Simulation summary

Within r2SCAN+rVV10, BaZrO₃ (110) [Pm-3m] on top of Cu (110) [Fm-3m] (remark: an idealized interface; this method failed its lab check) is found to have an inverse interface capacitance 1/Ci (ions frozen) of -0.8 m²/F and an additional equivalent oxide thickness (EOT) with clamped ions of -0.3 angstrom.
Within r2SCAN+rVV10, C2/m Al2O3(100) on P-6m2 WC(10-10) (remark: an idealized interface; this method failed its lab check) is found to have an inverse interface capacitance 1/Ci (ions frozen) of -0.4 m²/F and an additional equivalent oxide thickness (EOT) with clamped ions of -0.1 angstrom.
P-3m1 La2O3(0001) on P-6m2 WN(10-10) was studied in r2SCAN+rVV10 (remark: an idealized interface; this method failed its lab check), where its inverse interface capacitance 1/Ci (ions frozen) equals 2.4 m²/F and its additional equivalent oxide thickness (EOT) with clamped ions equals 0.8 angstrom.
BaF₂ (111) [Fm-3m] on top of TaN (100) [Fm-3m] was studied in r2SCAN+rVV10 (remark: an idealized interface; this method failed its lab check), where its inverse interface capacitance 1/Ci (ions frozen) equals -4.4 m²/F and its additional equivalent oxide thickness (EOT) with clamped ions equals -1.5 angstrom.
LaAlO₃ (110) [Pm-3m] on top of HfN (100) [Fm-3m] was studied in r2SCAN+rVV10 (remark: an idealized interface; this method failed its lab check), where its inverse interface capacitance 1/Ci (ions frozen) equals 0.7 m²/F and its additional equivalent oxide thickness (EOT) with clamped ions equals 0.3 angstrom.
Lu₂O₃ (110) [Ia-3] on top of RuAl (110) [Pm-3m] was studied in r2SCAN+rVV10 (remark: an idealized interface; this method failed its lab check), where its inverse interface capacitance 1/Ci (ions frozen) equals 0.0 m²/F and its additional equivalent oxide thickness (EOT) with clamped ions equals 0.0 angstrom.
Within r2SCAN+rVV10, P4mm BaTiO3(110), distorted by relaxation, on monolayer MoS2 (remark: an idealized interface; this method failed its lab check) is found to have an inverse interface capacitance 1/Ci (ions frozen) of 11.1 m²/F and an additional equivalent oxide thickness (EOT) with clamped ions of 3.8 angstrom.
Within r2SCAN+rVV10, Al₂O₃ (100) [C2/m] on top of RuO₂ (101) [P4₂/mnm] (remark: an idealized interface; this method failed its lab check) is found to have an inverse interface capacitance 1/Ci (ions frozen) of 2.1 m²/F and an additional equivalent oxide thickness (EOT) with clamped ions of 0.7 angstrom.
Si₂N₂O (100) [Cmc2₁] on top of 1L MoS₂ was studied in r2SCAN+rVV10 (remark: carriers leaked into the film; an idealized interface; this method failed its lab check), where its inverse interface capacitance 1/Ci (ions frozen) equals -0.9 m²/F and its additional equivalent oxide thickness (EOT) with clamped ions equals -0.3 angstrom.
Within r2SCAN+rVV10, HfZrO₄ (10-2) [P2₁] on top of Al (111) [Fm-3m] (remark: an idealized interface; this method failed its lab check) is found to have an inverse interface capacitance 1/Ci (ions frozen) of 0.7 m²/F and an additional equivalent oxide thickness (EOT) with clamped ions of 0.2 angstrom.
HfSiO₄ (101) [I4₁/amd] on top of Ni (111) [Fm-3m] was studied in r2SCAN+rVV10 (remark: an idealized interface; this method failed its lab check), where its inverse interface capacitance 1/Ci (ions frozen) equals 0.5 m²/F and its additional equivalent oxide thickness (EOT) with clamped ions equals 0.2 angstrom.
MgO (100) [Fm-3m] on top of graphene was studied in r2SCAN+rVV10 (remark: an idealized interface; this method failed its lab check), where its inverse interface capacitance 1/Ci (ions frozen) equals 8.7 m²/F and its additional equivalent oxide thickness (EOT) with clamped ions equals 3.0 angstrom.
LaScO₃ (001) [Pnma] on top of Au (110) [Fm-3m] was studied in r2SCAN+rVV10 (remark: an idealized interface; this method failed its lab check), where its inverse interface capacitance 1/Ci (ions frozen) equals 1.6 m²/F and its additional equivalent oxide thickness (EOT) with clamped ions equals 0.6 angstrom.
P42/mnm MgF2(100) on P-6m2 WN(10-10), which rearranged was studied in r2SCAN+rVV10 (remark: an idealized interface; this method failed its lab check), where its inverse interface capacitance 1/Ci (ions frozen) equals 3.7 m²/F and its additional equivalent oxide thickness (EOT) with clamped ions equals 1.3 angstrom.
R-3c Al2O3(0001) on Fm-3m Ir(111) was studied in r2SCAN+rVV10 (remark: an idealized interface; this method failed its lab check), where its inverse interface capacitance 1/Ci (ions frozen) equals -2.2 m²/F and its additional equivalent oxide thickness (EOT) with clamped ions equals -0.8 angstrom.
Within r2SCAN+rVV10, HfO₂ (001) [P4₂/nmc] (distorted by relaxation) on top of Mo (100) [Im-3m] (remark: an idealized interface; this method failed its lab check) is found to have an inverse interface capacitance 1/Ci (ions frozen) of -1.1 m²/F and an additional equivalent oxide thickness (EOT) with clamped ions of -0.4 angstrom.
P21/c La2SiO5(100) on Fm-3m Cu(110) was studied in r2SCAN+rVV10 (remark: an idealized interface; this method failed its lab check), where its inverse interface capacitance 1/Ci (ions frozen) equals -0.1 m²/F and its additional equivalent oxide thickness (EOT) with clamped ions equals 0.0 angstrom.
TiO₂ (101) [I4₁/amd] on top of IrO₂ (100) [P4₂/mnm] was studied in r2SCAN+rVV10 (remark: carriers leaked into the film; an idealized interface; this method failed its lab check), where its inverse interface capacitance 1/Ci (ions frozen) equals 0.8 m²/F and its additional equivalent oxide thickness (EOT) with clamped ions equals 0.3 angstrom.
Within r2SCAN+rVV10, MgO (100) [Fm-3m] on top of WSi₂ (001) [I4/mmm] (remark: an idealized interface; this method failed its lab check) is found to have an inverse interface capacitance 1/Ci (ions frozen) of 1.5 m²/F and an additional equivalent oxide thickness (EOT) with clamped ions of 0.5 angstrom.
Within r2SCAN+rVV10, HfO₂ (110) [Fm-3m] (distorted by relaxation) on top of Cu (110) [Fm-3m] (remark: an idealized interface; this method failed its lab check) is found to have an inverse interface capacitance 1/Ci (ions frozen) of 0.0 m²/F and an additional equivalent oxide thickness (EOT) with clamped ions of 0.0 angstrom.
BN (110) [F-43m] on top of W (110) [Im-3m] was studied in r2SCAN+rVV10 (remark: an idealized interface; this method failed its lab check), where its inverse interface capacitance 1/Ci (ions frozen) equals -1.3 m²/F and its additional equivalent oxide thickness (EOT) with clamped ions equals -0.4 angstrom.
Within r2SCAN+rVV10, BaF₂ (111) [Fm-3m] on top of 1L MoS₂ (remark: an idealized interface; this method failed its lab check) is found to have an inverse interface capacitance 1/Ci (ions frozen) of 8.7 m²/F and an additional equivalent oxide thickness (EOT) with clamped ions of 3.0 angstrom.
Within r2SCAN+rVV10, SrF₂ (111) [Fm-3m] on top of 1L ZrS₂ (remark: an idealized interface; this method failed its lab check) is found to have an inverse interface capacitance 1/Ci (ions frozen) of 9.1 m²/F and an additional equivalent oxide thickness (EOT) with clamped ions of 3.1 angstrom.
AlGaN₂ (010) [Pmc2₁] on top of Ni (100) [Fm-3m] was studied in r2SCAN+rVV10 (remark: an idealized interface; this method failed its lab check), where its inverse interface capacitance 1/Ci (ions frozen) equals -1.8 m²/F and its additional equivalent oxide thickness (EOT) with clamped ions equals -0.6 angstrom.
MgO (100) [Fm-3m] on top of Fe (100) [Im-3m] was studied in r2SCAN+rVV10 (remark: an idealized interface; this method failed its lab check), where its inverse interface capacitance 1/Ci (ions frozen) equals -0.2 m²/F and its additional equivalent oxide thickness (EOT) with clamped ions equals -0.1 angstrom.
Within r2SCAN+rVV10, HfO₂ (11-1) [P2₁/c] on top of TiN (100) [Fm-3m] (remark: an idealized interface; this method failed its lab check) is found to have an inverse interface capacitance 1/Ci (ions frozen) of 0.1 m²/F and an additional equivalent oxide thickness (EOT) with clamped ions of 0.1 angstrom.
BaF₂ (111) [Fm-3m] on top of 1L ZrS₂ was studied in r2SCAN+rVV10 (remark: an idealized interface; this method failed its lab check), where its inverse interface capacitance 1/Ci (ions frozen) equals 8.5 m²/F and its additional equivalent oxide thickness (EOT) with clamped ions equals 2.9 angstrom.
BN (110) [F-43m] on top of TiN (100) [Fm-3m] was studied in r2SCAN+rVV10 (remark: carriers leaked into the film; an idealized interface; this method failed its lab check), where its inverse interface capacitance 1/Ci (ions frozen) equals -0.9 m²/F and its additional equivalent oxide thickness (EOT) with clamped ions equals -0.3 angstrom.
Within r2SCAN+rVV10, Zr₃GeO₈ (103) [I-42m] on top of Fe (110) [Im-3m] (remark: an idealized interface; this method failed its lab check) is found to have an inverse interface capacitance 1/Ci (ions frozen) of -0.7 m²/F and an additional equivalent oxide thickness (EOT) with clamped ions of -0.2 angstrom.
Within r2SCAN+rVV10, GeO₂ (10-10) [P3₁21] on top of Ta (110) [Im-3m] (remark: an idealized interface; this method failed its lab check) is found to have an inverse interface capacitance 1/Ci (ions frozen) of -5.1 m²/F and an additional equivalent oxide thickness (EOT) with clamped ions of -1.7 angstrom.
Within r2SCAN+rVV10, MgF₂ (100) [P4₂/mnm] on top of Co (10-11) [P6₃/mmc] (remark: an idealized interface; this method failed its lab check) is found to have an inverse interface capacitance 1/Ci (ions frozen) of 1.4 m²/F and an additional equivalent oxide thickness (EOT) with clamped ions of 0.5 angstrom.
Within r2SCAN+rVV10, AlGaN₂ (100) [Pmc2₁] on top of Ru (10-11) [P6₃/mmc] (remark: an idealized interface; this method failed its lab check) is found to have an inverse interface capacitance 1/Ci (ions frozen) of -1.9 m²/F and an additional equivalent oxide thickness (EOT) with clamped ions of -0.6 angstrom.